DFT results

compound & symmetry & system & method & HSE06 energy separation between the deepest anion vacancy level and the nearer band edge [eV] \\
\hline
HfZr$_2$Se$_6$ & P$\bar{3}$m1, no. 164 & missing Se atom & the study of a defect in HSE06 (in r2SCAN+rVV10's lattice) & 0.40 \\